Computed values

Q: What does CHGNet 0.3.0 (machine-learned potential) give for CoNi5O8 in F-43m, cubic ((111) in-plane biaxial strain of -2%)?
A: The atomic volume is 10.0 Å3/atom.

Q: What does BLYP give for MgCdS2 in P4/mmm (at 3 GPa)?
A: The atomic volume is 19.7 Å3/atom.

Q: What does DFT-PBEsol give for Sr2WAgO6 in C2/m (+3.6% uniaxial strain along [001])?
A: The atomic volume is 13.7 Å3/atom.

Q: What does rev-vdW-DF2 give for Hf2ZrSnS8 in P2, monoclinic?
A: The atomic volume is 22.5 Å3/atom.

Q: What does PET-OMat-S (machine-learned potential) give for LuN2 in Fm-3m, cubic?
A: The atomic volume is 12.8 Å3/atom.

Task: estimate the DFT-r2SCAN result for HfZr2GeO8 in Cmmm.
Answer: atomic volume 11.9 Å3/atom

Q: What does DFT-r2SCAN give for V4Pd4AgAu3 in C2 (+1% biaxial strain in the (001) plane) (remark: doubtful)?
A: The atomic volume is 15.5 Å3/atom.

Q: What does DFT-PBEsol give for Cu4Sn2BiSb in F222, orthorhombic?
A: The atomic volume is 19.6 Å3/atom.

Task: estimate the DFT-r2SCAN result for CuW8 in I4/mmm, tetragonal.
Answer: atomic volume 15.6 Å3/atom

Q: What does DFT-PBEsol give for La4OsRhFe2Si8 in Cm (+1.5% biaxial strain in the (001) plane)?
A: The atomic volume is 18.4 Å3/atom.

Task: estimate the MACE-MPA-0 (machine-learned potential) result for Mg2Cd3S2Te3 in R3m, rhombohedral.
Answer: atomic volume 31.4 Å3/atom

Q: What does optB88-vdW give for Mn5Ni in P-62m, hexagonal?
A: The atomic volume is 10.6 Å3/atom.

Q: What does DFT-r2SCAN give for MgZn2Hg2Te5 in Cm, monoclinic?
A: The atomic volume is 32.2 Å3/atom.

Q: What does r2SCAN-L give for P2S2Te in I4/mmm, tetragonal?
A: The atomic volume is 20.2 Å3/atom.

Q: What does HSE06+D3 give for C3H3N7S3 in P-1, triclinic (at 4.5 GPa)?
A: The atomic volume is 11.4 Å3/atom.

Task: estimate the DFT-PBEsol result for Fe5Co6Pb in Immm, orthorhombic.
Answer: atomic volume 11.9 Å3/atom